Calculated properties

- ordered Mg0.25Cd0.75Se in P-43m, #215: r2SCAN electronic permittivity by r2SCAN 5.74
- Sm2Mn2O7 in Fd-3m, #227, (211) surface plane: r2SCAN adsorption energy of NH3 on a metal or metalloid ion -1.61 eV
- RbTaI6 in R-3, #148: r²SCAN+rVV10 net magnetic moment 0.00 μB/atom
- ScGe2 in Cmcm, #63, (111) surface plane: r2SCAN (remark: on (111), N next to Sc, H to Ge and Sc) barrier to splitting adsorbed NH3 in r2SCAN 1.25 eV, barrier to splitting gaseous NH3 in r2SCAN 0.22 eV, transition-state energy for splitting NH3 in r2SCAN 0.221 eV
- Mg7In2 in C2/m, #12: r2SCAN shear modulus 20 GPa, Young's modulus 52 GPa
- CsCl-type LiPd in Pm-3m, #221: r2SCAN shear modulus 32 GPa, Young's modulus 84 GPa
- Gd3YO6 in Ia-3, #206: r2SCAN net magnetic moment 0.00 μB/atom
- Cd2OSe in I-42d, #122, copper interstitial: r²SCAN, against HSE06's band edges defect's deepest level, from the nearer band edge 0.09 eV
- In2Te in P-3m1, interstitial S: r²SCAN+rVV10 binding energy of one added S atom 0.15 eV, volume that one added S atom takes up 43.5 Å³, change of the cell's net moment with one S atom added 0.00 μB
- Mn3Al5 in I4/mmm, #139, (114) surface plane: r2SCAN work function 4.46 eV
- CaTi3O7 in Pnma, #62: r²SCAN, harmonic lowest optical phonon at Γ (negative if imaginary) by r2SCAN 69 cm⁻¹, highest phonon at Γ without the LO shift by r2SCAN 1033 cm⁻¹, lowest phonon among the waves that double the cell (negative if imaginary) by r2SCAN 39 cm⁻¹, most imaginary phonon (negative, or 0 if there is none) by r2SCAN 0 cm⁻¹, top of the phonon spectrum by r2SCAN 1041 cm⁻¹, mean phonon frequency by r2SCAN 394 cm⁻¹
- MnTi7Si8O28 in P1, #1: r²SCAN+U largest atomic moment 4.22 μB, magnetisation 0.00 T, lead of parallel spins over the best other order -2 meV per magnetic atom
- SrCu2S2 in P-3m1, #164: HSE06 volume 18.9 Å³/atom
- Pd5TlSe in P4/mmm, #123: r2SCAN density 11.47 g/cm³, energy above competing phases 3 meV/atom, cohesive energy 3.85 eV/atom, states at Fermi level 0.45 per eV per atom
- Y5Nb2O12 in C2/m, #12, (11-1) surface plane: r2SCAN surface energy 1.11 J/m2
- Mn2Zn5Ga in Pbam, #55: r2SCAN formation energy -0.12 eV/atom